r2SCAN+rVV10 run on CsLuS2 [R-3m] finished: computed least direct gap = 3.07 eV
HSE06 run on HoAlS₃ [R32] (remark: 4f levels left out) finished: computed least direct gap = 2.91 eV
HSE06 run on Cs₇Au₅O₂ [Immm] finished: computed least direct gap = 1.91 eV
HSE06 run on Cs₃LaBr₆ [C2/c] finished: computed least direct gap = 5.37 eV